DFT results

Compound	Symmetry	Method	Result
HfTeSe4	C2/m	r²SCAN+rVV10	elastic tensor component C$_{44}$ 38.4 GPa; elastic tensor component C$_{55}$ 26.7 GPa; elastic tensor component C$_{66}$ 12.9 GPa; elastic tensor component C$_{15}$ -11.3 GPa; elastic tensor component C$_{25}$ -2.7 GPa; elastic tensor component C$_{35}$ -25.5 GPa
Gd2OSe2	Pnma	r2SCAN meta-GGA	elastic tensor component C$_{11}$ 104 GPa; elastic tensor component C$_{12}$ 38.3 GPa; elastic tensor component C$_{13}$ 43.8 GPa; elastic tensor component C$_{22}$ 144 GPa; elastic tensor component C$_{23}$ 45.3 GPa; elastic tensor component C$_{33}$ 143 GPa
Sn$_{6}$AuPt$_{2}$	P$\bar{3}$1m	r2SCAN meta-GGA	elastic tensor component C$_{11}$ 89.3 GPa; elastic tensor component C$_{12}$ 76.3 GPa; elastic tensor component C$_{13}$ 72.4 GPa; elastic tensor component C$_{33}$ 93.3 GPa; elastic tensor component C$_{44}$ 39.2 GPa; elastic tensor component C$_{15}$ 7.9 GPa
PdTiGe	P$\bar{6}$2m	r2SCAN meta-GGA	elastic tensor component C$_{11}$ 249 GPa; elastic tensor component C$_{12}$ 116 GPa; elastic tensor component C$_{13}$ 133 GPa; elastic tensor component C$_{33}$ 207 GPa; elastic tensor component C$_{44}$ 83.2 GPa
Fe2TaGa	Fm-3m	r2SCAN meta-GGA	elastic tensor component C$_{11}$ 251 GPa; elastic tensor component C$_{12}$ 115 GPa; elastic tensor component C$_{44}$ 127 GPa
BiSr$_{4}$As$_{2}$	I$\bar{4}$2d	r²SCAN+rVV10	elastic tensor component C$_{11}$ 69.5 GPa; elastic tensor component C$_{12}$ 21.7 GPa; elastic tensor component C$_{13}$ 17.2 GPa; elastic tensor component C$_{33}$ 86.9 GPa; elastic tensor component C$_{44}$ 14.7 GPa; elastic tensor component C$_{66}$ 7.3 GPa
C$_{7}$H$_{20}$ClO$_{2}$PSi$_{2}$	P$\bar{1}$	r²SCAN+rVV10	elastic tensor component C$_{24}$ 0.3 GPa; elastic tensor component C$_{25}$ 0.0 GPa; elastic tensor component C$_{26}$ -0.8 GPa; elastic tensor component C$_{34}$ 0.4 GPa; elastic tensor component C$_{35}$ 1.2 GPa; elastic tensor component C$_{36}$ -1.3 GPa
Ir$_{4}$Ru	I4/m	r2SCAN meta-GGA	elastic tensor component C$_{16}$ -45.1 GPa
CuPtRhFe	F$\bar{4}$3m	r2SCAN meta-GGA	elastic tensor component C$_{11}$ 269 GPa; elastic tensor component C$_{12}$ 196 GPa; elastic tensor component C$_{44}$ 135 GPa
In$_{4}$Cu$_{3}$AgTe$_{8}$	P1	r²SCAN+rVV10	elastic tensor component C$_{44}$ 17.1 GPa; elastic tensor component C$_{55}$ 26.9 GPa; elastic tensor component C$_{66}$ 26.7 GPa; elastic tensor component C$_{14}$ 0.0 GPa; elastic tensor component C$_{15}$ 0.1 GPa; elastic tensor component C$_{16}$ -0.1 GPa
LuPrO$_{3}$	Pnma	r2SCAN meta-GGA	elastic tensor component C$_{11}$ 289 GPa; elastic tensor component C$_{12}$ 109 GPa; elastic tensor component C$_{13}$ 121 GPa; elastic tensor component C$_{22}$ 216 GPa; elastic tensor component C$_{23}$ 104 GPa; elastic tensor component C$_{33}$ 264 GPa
Fe(SO4)F	P-1	r²SCAN+U	elastic tensor component C$_{11}$ 129 GPa; elastic tensor component C$_{12}$ 20.9 GPa; elastic tensor component C$_{13}$ 38.2 GPa; elastic tensor component C$_{22}$ 103 GPa; elastic tensor component C$_{23}$ 27.4 GPa; elastic tensor component C$_{33}$ 132 GPa
InLaCa$_{2}$Te$_{4}$	P2/m	r²SCAN+rVV10	elastic tensor component C$_{11}$ 66.5 GPa; elastic tensor component C$_{12}$ 18.9 GPa; elastic tensor component C$_{13}$ 32.3 GPa; elastic tensor component C$_{22}$ 64.9 GPa; elastic tensor component C$_{23}$ 28.8 GPa; elastic tensor component C$_{33}$ 59.4 GPa
VW	Pm-3m	r2SCAN meta-GGA	elastic tensor component C$_{11}$ 386 GPa; elastic tensor component C$_{12}$ 195 GPa; elastic tensor component C$_{44}$ 43.9 GPa
CuAsF$_{7}$	Imma	r2SCAN meta-GGA	elastic tensor component C$_{44}$ 12.6 GPa; elastic tensor component C$_{55}$ 14.8 GPa; elastic tensor component C$_{66}$ 9.1 GPa
Ni$_{9}$Ti$_{2}$Hf	P4/mmm	r2SCAN meta-GGA	elastic tensor component C$_{11}$ 312 GPa; elastic tensor component C$_{12}$ 155 GPa; elastic tensor component C$_{13}$ 156 GPa; elastic tensor component C$_{33}$ 310 GPa; elastic tensor component C$_{44}$ 123 GPa; elastic tensor component C$_{66}$ 122 GPa
AgCsBr$_{2}$	Cmcm	r²SCAN+rVV10	elastic tensor component C$_{44}$ 6.0 GPa; elastic tensor component C$_{55}$ 11.4 GPa; elastic tensor component C$_{66}$ 8.9 GPa
C$_{6}$H$_{12}$K$_{2}$MnN$_{8}$O$_{16}$	P$\bar{1}$	r²SCAN+U+rVV10	elastic tensor component C$_{44}$ 13.7 GPa; elastic tensor component C$_{55}$ 11.4 GPa; elastic tensor component C$_{66}$ 8.8 GPa; elastic tensor component C$_{14}$ -0.4 GPa; elastic tensor component C$_{15}$ -3.9 GPa; elastic tensor component C$_{16}$ 0.8 GPa
C$_{13}$H$_{20}$O$_{2}$	Cc	r²SCAN+rVV10	elastic tensor component C$_{44}$ 7.4 GPa; elastic tensor component C$_{55}$ 10.5 GPa; elastic tensor component C$_{66}$ 7.0 GPa; elastic tensor component C$_{15}$ 3.6 GPa; elastic tensor component C$_{25}$ 2.6 GPa; elastic tensor component C$_{35}$ 3.0 GPa
MgMn3O(PO4)3	P21/m	r²SCAN+U	elastic tensor component C$_{44}$ 51.9 GPa; elastic tensor component C$_{55}$ 30.9 GPa; elastic tensor component C$_{66}$ 51.6 GPa; elastic tensor component C$_{15}$ 11.9 GPa; elastic tensor component C$_{25}$ -4.7 GPa; elastic tensor component C$_{35}$ -4.9 GPa
ZnPt$_{5}$Mg$_{6}$	P2/m	r2SCAN meta-GGA	elastic tensor component C$_{46}$ 14.0 GPa
junitoite (CaZn$_{2}$Si$_{2}$O$_{7}$·H$_{2}$O)	-	r2SCAN meta-GGA	elastic tensor component C$_{11}$ 149 GPa; elastic tensor component C$_{12}$ 63.3 GPa; elastic tensor component C$_{13}$ 75.8 GPa; elastic tensor component C$_{22}$ 158 GPa; elastic tensor component C$_{23}$ 81.3 GPa; elastic tensor component C$_{33}$ 170 GPa
Ti$_{8}$GeSb$_{2}$	C2/m	r2SCAN meta-GGA	elastic tensor component C$_{44}$ 79.8 GPa; elastic tensor component C$_{55}$ 56.4 GPa; elastic tensor component C$_{66}$ 38.3 GPa; elastic tensor component C$_{15}$ 10.3 GPa; elastic tensor component C$_{25}$ 18.7 GPa; elastic tensor component C$_{35}$ -14.1 GPa
SnThK$_{2}$Te$_{4}$	P2/m	r²SCAN+rVV10	elastic tensor component C$_{11}$ 60.1 GPa; elastic tensor component C$_{12}$ 16.4 GPa; elastic tensor component C$_{13}$ 20.2 GPa; elastic tensor component C$_{22}$ 57.8 GPa; elastic tensor component C$_{23}$ 18.9 GPa; elastic tensor component C$_{33}$ 39.6 GPa
C$_{12}$H$_{8}$CoN$_{4}$O$_{2}$	P2$_{1}$/c	r²SCAN+rVV10	elastic tensor component C$_{46}$ 17.2 GPa
Sn$_{2}$Pt$_{2}$NbY	Pmn2$_{1}$	r2SCAN meta-GGA	elastic tensor component C$_{44}$ 63.7 GPa; elastic tensor component C$_{55}$ 67.7 GPa; elastic tensor component C$_{66}$ 54.8 GPa
MnFe3Pt12	P4/mmm	r2SCAN meta-GGA	elastic tensor component C$_{11}$ 334 GPa; elastic tensor component C$_{12}$ 191 GPa; elastic tensor component C$_{13}$ 202 GPa; elastic tensor component C$_{33}$ 327 GPa; elastic tensor component C$_{44}$ 121 GPa; elastic tensor component C$_{66}$ 105 GPa
Zr$_{2}$ScN$_{2}$	Immm	r2SCAN meta-GGA	elastic tensor component C$_{11}$ 320 GPa; elastic tensor component C$_{12}$ 82.8 GPa; elastic tensor component C$_{13}$ 69.2 GPa; elastic tensor component C$_{22}$ 403 GPa; elastic tensor component C$_{23}$ 99.0 GPa; elastic tensor component C$_{33}$ 264 GPa
La3RhC4	C2/m	r2SCAN meta-GGA	elastic tensor component C$_{46}$ 11.3 GPa
Mn$_{5}$WV$_{4}$	P4/mmm	r2SCAN meta-GGA	elastic tensor component C$_{11}$ 192 GPa; elastic tensor component C$_{12}$ 43.0 GPa; elastic tensor component C$_{13}$ 66.3 GPa; elastic tensor component C$_{33}$ 212 GPa; elastic tensor component C$_{44}$ 88.0 GPa; elastic tensor component C$_{66}$ 86.0 GPa
Nb$_{2}$ZrGe	Cmcm	r2SCAN meta-GGA	elastic tensor component C$_{44}$ 70.4 GPa; elastic tensor component C$_{55}$ 104 GPa; elastic tensor component C$_{66}$ 65.1 GPa
Ti$_{2}$Sr$_{2}$O$_{5}$	Pbam	r²SCAN+U	elastic tensor component C$_{11}$ 203 GPa; elastic tensor component C$_{12}$ 51.3 GPa; elastic tensor component C$_{13}$ 82.0 GPa; elastic tensor component C$_{22}$ 181 GPa; elastic tensor component C$_{23}$ 91.6 GPa; elastic tensor component C$_{33}$ 281 GPa